{"formula": "gaseous AlCl(PH3)⁻", "case": "doublet, anion of: chloro(phosphine)aluminium", "xc": "ωB97X-D3(BJ)", "distance between Al and Cl [Å]": 2.336, "distance between Al and P [Å]": 2.509, "θ(Cl–Al–P) [deg]": 85}